Crystal & Symmetry & Case & Method & Remark & Defect formation energy [eV] \\
\hline
Zr₂TaC₂ & C2/c, No. 15 & neutral vacant C site (Vac_C), 30-atom supercell, referenced to the pure elements & SevenNet-0 (machine-learned potential) & - & 1.63 \\
Hg₅O₄Br₂ & Ibam, No. 72 & neutral antisite Br on the Hg sublattice (Br_Hg) (site 3 of 3), 44-atom supercell, referenced to the pure elements & r2SCAN & doubtful: it includes the strain energy of another functional's geometry & 1.99 \\